DFT results

According to GGA-PBEsol, the band of the rock of CH3 bonded to C (mixed with the C-C stretch of CH3 bonded to C; one mode per cell) at the reacting site before the step (O)2Hf(NEtMe)2* + H2O → (O)2Hf(NEtMe)(OH)* + HNEtMe (earlier: Hf(NEtMe)4 binds at O-H and loses NEtMe as HNEtMe, then the grafted group loses NEtMe as HNEtMe to another O-H) on amorphous SiO₂ with 4.1 OH/nm² (supercell cross-section 1.5 nm²) (remark: not checked against measurements; one small patch, and a learned potential made the glass; rough, from few k-points) has an in-plane IR intensity per cell (x + y) of 0.1 km/mol.